crystal, space group, theory, result
tetragonal YCo12, "I4/mmm, No. 139", r²SCAN, average volume per atom 12.1 A^3/atom
monoclinic FeZnSb6, "C2/m, No. 12", r2SCAN+rVV10, Fe 3d partial density of states at the Fermi level per eV per Fe atom 1.21; Zn 3d partial density of states at the Fermi level per eV per Zn atom 0.037; Sb 5s partial density of states at the Fermi level per eV per Sb atom 0.038; Sb 5p partial density of states at the Fermi level per eV per Sb atom 0.37
triclinic C4H6CdO6, "P-1, No. 2", r2SCAN+rVV10, electron band mass 5.50 mₑ
hexagonal LiPt3B, "P-62m, No. 189", r²SCAN, stiffness coefficient c11 283 GPa; stiffness coefficient c12 150 GPa; stiffness coefficient c13 124 GPa; stiffness coefficient c33 405 GPa; stiffness coefficient c44 26.4 GPa